Computed values

When Sr on Al's site in wurtzite AlN (space group P63mc) (charge +2, spin 3/2, about Cs symmetry, nucleus: Sr with 5 N at 2.26 to 2.93 Å, part of the defect, 2.3 Å from the atom with the most spin) is calculated with DD-PBE0 on HSE06 geometries (remark: the ground state is unsure; rough, as it's sensitive to the k-mesh), the nuclear quadrupole coupling constant of ⁸⁷Sr is -39.5 MHz.
When a complex of a silicon substitutional on hafnium and a strontium substitutional on hafnium (Si_Hf–Sr_Hf) in ZrHfO₄ (space group Pc, no. 7) (polar orthorhombic phase, Hf and Zr in alternate (001) planes, charge -1, spin 1/2, about C1 symmetry, nucleus: Sr with 8 O at 2.35 to 2.93 Å, part of the defect, 4.54 Å from the atom with the most spin) is calculated with HSE06 hybrid DFT (remark: this charge is never the stable one; the sign means little, as η is near 1), the nuclear quadrupole coupling constant of ⁸⁷Sr is -67.2 MHz and the η is 0.94.
When Si on La's site next to Sr on La's site in hexagonal La2O3 (space group P-3m1) (charge +1, spin 1/2, about C1 symmetry, nucleus: Sr with 6 O at 2.40 to 2.78 Å, part of the defect, 5.51 Å from the atom with the most spin) is calculated with PBEsol on HSE06 geometries (remark: a lower, rearranged state exists), the nuclear quadrupole coupling constant of ⁸⁷Sr is 78.8 MHz and the Voronoi atomic spin population ρ is 0.000 electrons.
When a complex of a strontium substitutional on zirconium and a vacancy on the oxygen sublattice (Sr_Zr–V_O) in monoclinic ZrO₂ (space group P2₁/c, no. 14) (charge +1, spin 1/2, on the O site with 3 Zr at a mean 2.09 Å, about C1 symmetry, nucleus: Sr with 7 O at 2.29 to 3.01 Å, part of the defect, 4.24 Å from the atom with the most spin) is calculated with DD-PBE0 on HSE06 geometries (remark: this charge is never the stable one), the nuclear quadrupole coupling constant of ⁸⁷Sr is 116 MHz and the Voronoi atomic spin population ρ is 0.005 electrons.